First-principles data

| Formula | Symmetry | Functional | Remark | Result |
|---|---|---|---|---|
| Ca₂Au₃Sb | Pmm2 | DFT (r2SCAN) | - | states at the Fermi level per eV per atom of its element (Ca 3d) 0.32; states at the Fermi level per eV per atom of its element (Au 5d) 0.046; states at the Fermi level per eV per atom of its element (Sb 5s) 0.034; states at the Fermi level per eV per atom of its element (Sb 5p) 0.40 |
| Y₂TaIr₄Ge₃ | P-4m2 | DFT (r2SCAN) | metallic, and in good metals electrons carry most of the heat | bulk over shear modulus 3.49; longitudinal sound speed 4.49 km/s; transverse sound speed 2.04 km/s; mean sound speed 2.30 km/s; Debye temperature 261 K; minimum lattice thermal conductivity 0.69 W/(m K) |
| Nd₆Pd₁₃Zn₄ | Im-3m | DFT (r2SCAN) | - | colour CIELAB (L*) 76; colour CIELAB (a*) 5; colour CIELAB (b*) 0.00; colour CIELAB (C*) 5 |
| GeNF | Cmc2₁ | hybrid DFT (HSE06) | - | calculated band gap 4.48 eV |
| Nb₂Ru₃Ga | Cmmm | DFT (r2SCAN) | - | mean Bader basin volume (Nb) 12.6 Å³; mean Bader basin volume (Ru) 17.5 Å³; mean Bader basin volume (Ga) 12.2 Å³ |
| La₂Rh₅As₂ | P4/mmm | DFT (r2SCAN) | - | shear modulus 52.1 GPa; Young's modulus 137 GPa; Poisson ratio 0.31; density 9.47 g/cm³; hydrostatic bulk modulus 123 GPa; universal anisotropy index 0.21 |
| Tl₃YPu₂Se₆ | C2/m | r2SCAN+rVV10 shifted to the HSE06 gap | - | refractive index at long wavelengths 2.64; electronic permittivity 6.99; refractive index at 589 nm 2.95; birefringence at long wavelengths 0.037; birefringence at 589 nm 0.185; onset of direct absorption at 1 per μm 2.10 eV |
| Fe2AlSi | P4/mmm | DFT (r2SCAN) | - | unscreened plasma energy of free electrons 5.27 eV; sunlight absorbed by an opaque piece 49 %; daylight through a 10 nm film 26 %; mean interband ε2 from 800 to 2500 nm 5.7 |